{"compound": "tetragonal MgH₂(101) grown on monoclinic Te₂O₅(001), fit 2", "method": "r2SCAN+rVV10", "work of separation (WoS) [J/m^2]": 1.17, "shortest interatomic distance across the interface [Å]": 2.01, "interface dipole potential [eV]": -0.979}
{"compound": "C2/m TaSb2(10-1) on R-3c ScBO3(10-14)", "method": "r2SCAN+rVV10", "shortest interatomic distance across the interface [Å]": 2.97, "interface dipole potential [eV]": -0.436}
{"compound": "cubic MgSe(100) grown on rhombohedral CdCN₂(011̄2)", "method": "r2SCAN+rVV10", "work of separation (WoS) [J/m^2]": 0.579, "shortest interatomic distance across the interface [Å]": 2.23, "interface dipole potential [eV]": 1.02}
{"compound": "amorphous Ge2Sc2O7 on 4H-SiC", "method": "r2SCAN with hybrid band edges", "remark": "a learned potential made the glass", "valence-band edge of the semiconductor above that of the insulator [eV]": 2.56}
{"compound": "P21/c NdSe2(100) on I-4 Cu2ZnSnSe4(001)", "method": "r2SCAN+rVV10", "shortest interatomic distance across the interface [Å]": 2.61}
{"compound": "AlGaAs₂(001) covered by Au", "method": "r2SCAN", "energy per unit interface area [J/m^2]": 0.478}
{"compound": "cubic AlP(100)/cubic FeS₂(100) junction", "method": "r2SCAN+rVV10 with HSE06 band edges", "valence-band edge of the film above that of the substrate [eV]": 0.725, "conduction-band edge of the film above that of the substrate [eV]": 0.751}
{"compound": "monoclinic Ta₂Se₃(101̄)/tetragonal Bi₂O₂Se(103) Schottky contact", "method": "r2SCAN+rVV10 with HSE06 band edges", "remark": "this method failed a lab check: a barrier's change between two metals on one substrate", "n-type barrier height [eV]": -0.592, "p-type barrier height [eV]": 1.54}
{"compound": "Pc Ag2ZnSiS4(010) on C2/c BiVO4(11-1)", "method": "r2SCAN+rVV10 with HSE06 band edges", "valence-band edge of the film above that of the substrate [eV]": 0.995, "conduction-band edge of the film above that of the substrate [eV]": 0.836}
{"compound": "hexagonal WC(101̄0)/orthorhombic LaYO₃(001) Schottky contact, fit 3", "method": "r2SCAN+rVV10 with HSE06 band edges", "remark": "this method failed a lab check: a barrier's change between two metals on one substrate", "n-type barrier height [eV]": 3.20, "p-type barrier height [eV]": 3.16}
{"compound": "rhombohedral MgPdF₆(112̄0) grown on β-TeO₃(112̄0), fit 4", "method": "r2SCAN+rVV10", "work of separation (WoS) [J/m^2]": 1.39, "shortest interatomic distance across the interface [Å]": 1.96, "interface dipole potential [eV]": 0.575}
{"compound": "interface between Ir(111) and InTaO₄(010) (wolframite type)", "method": "r2SCAN+rVV10 with HSE06 band edges", "n-type barrier height [eV]": 1.99}
{"compound": "zinc-blende cadmium(II) sulfide", "space_group": "F4̄3m", "method": "r2SCAN", "work of adhesion at the interface with Mg(0001) calculated with the r2SCAN functional [J/m^2]": 0.78, "γ_int with Mg(0001) (r2SCAN) [J/m^2]": 0.30, "Wad/W_coh with Mg(0001) (r2SCAN)": 0.64}
{"compound": "AlAs/Ge, (110) orientation, at the in-plane lattice constant of Cd₀.₆₂₅Mg₀.₃₇₅S", "method": "HSE06 + SOC", "valence-band edge of the first layer above that of the second layer [eV]": -1.25, "calculated band gap Eg of the first layer [eV]": 1.90, "calculated band gap Eg of the second layer [eV]": 0.239, "measured": "the interface of Ge with AlAs: valence band offset 0.9 eV (in size, crystalline Ge on AlAs, photoemission)"}
{"compound": "P63/mmc Zn(0001) on P-3m1 La2O3(0001)", "method": "r2SCAN+rVV10", "shortest interatomic distance across the interface [Å]": 2.13, "interface dipole potential [eV]": 1.22}
{"compound": "Ti₂CN", "space_group": "R3̄m", "method": "r2SCAN", "formation enthalpy [eV atom⁻¹]": -1.50}